Calculated properties

formula & symmetry & functional & remark & highest zone-center phonon [cm-1] \\
\hline
Cu$_2$La$_2$Sb$_2$N & #139 & HSE06 & without LO-TO splitting & 566 \\